Pb5Se4Te [R3m], on the lattice of Hg5Se4Te
functional: PET-OMat-S (machine-learned potential)
remark: without LO-TO splitting
highest optical phonon frequency at Γ: 171 cm^-1

Co3CdN [No. 221]
functional: PBEsol+SOC
density of electronic states g(E) within roughly 0.2 eV on either side of the Fermi level: 1.048 states/eV per atom
largest atomic spin magnetic moment: 1.051 μ_B
magnitude of the largest atomic orbital magnetic moment: 0.083 μ_B